compound & space group & theory & result & measured \\
\hline
monoclinic AgGeSiTe4 & P2/c & r2SCAN+rVV10 & density 5.38 g/cm³; energy above competing phases 25 meV/atom; cohesive energy 3.20 eV/atom & - \\
orthorhombic Mg3VN2Se2 & Pca2_1 & r2SCAN+rVV10 & density 3.96 g/cm³; energy above competing phases 69 meV/atom; cohesive energy 4.47 eV/atom & - \\
orthorhombic NiRhSe4 & Pca2_1 & r²SCAN & density 7.24 g/cm³; energy above competing phases 39 meV/atom; cohesive energy 3.75 eV/atom; states at Fermi level 0.53 per eV per atom & - \\
monoclinic BNH3F3 & Cm & r2SCAN+rVV10 & density 2.16 g/cm³; cohesive energy 4.45 eV/atom & BNH3F3 (Pbca): density = 1.85 g/cm³ \\
monoclinic CoSiTe4 & P2_1 & r2SCAN+rVV10 & density 6.26 g/cm³; energy above competing phases 64 meV/atom; cohesive energy 3.41 eV/atom; states at Fermi level 0.13 per eV per atom & - \\
orthorhombic MnScTiO5 & Cmc2_1 & r2SCAN+U & density 3.92 g/cm³; energy above competing phases 39 meV/atom & - \\
tetragonal Nb5Co3 & P4/mmm & r²SCAN & density 8.60 g/cm³; cohesive energy 5.84 eV/atom; states at Fermi level 0.675 per eV per atom & - \\
Sr2BiFeO6 & P21/c & r2SCAN+U & density 6.72 g/cm³ & - \\